{"compound": "HfWO5", "space_group": "No. 25", "method": "r2SCAN", "a-axis length [Å]": 3.847, "lattice parameter b [Å]": 13.21, "c [Å]": 3.885, "theoretical density [g cm⁻³]": 7.442, "average nearest-neighbour interatomic distance [Å]": 1.884, "minimum first-shell distance around O [Å]": 1.766}
{"compound": "SnMoS4", "space_group": "No. 156", "system": "at 2 GPa", "method": "rev-vdW-DF2", "dilatation ΔV/V [%]": -4.609}